Calculated properties

Within B2GP-PLYP-D3(BJ)//ωB97X-D3(BJ), the gas-phase dissociative ionization e⁻ + SnHEt2 → SnHEt + C2H5⁺ + 2 e⁻ (remark: not checked against measurements) is found to have a thermodynamic energy threshold E_thr at 0 K of 9.58 eV. tetragonal (P42/nmc) ZrO2 with Si on 3.12% of the cation sites (stress-free, one quasi-random Zr31SiO64 cell) was studied in HSE06 (remark: not checked against measurements), where its calculated energy gap (counting any defect levels) equals 5.74 eV. Ga on Si's site next to interstitial H in alpha-quartz SiO2 (P3221) (net spin 0 μB at charge 0 and 1 μB at charge -1) was studied in r2SCAN (remark: it has rearranged away from the named sites; one charge is never the lowest (negative U); this method missed its lab check), where its (0/-1) thermodynamic transition level above the valence band edge equals 6.31 eV and its (0/-1) thermodynamic transition level below the conduction band edge equals 0.30 eV. Within PBEsol on r2SCAN geometries, B interstitial at the (111) coherent twin boundary in cubic Ru (Fm-3m) (remark: not checked against measurements) is found to have a segregation energy for the most stable site in the planar fault, with negative values meaning binding of 0.814 eV and a segregation energy at the lowest-energy site near the fault (negative = bound) of 0.023 eV.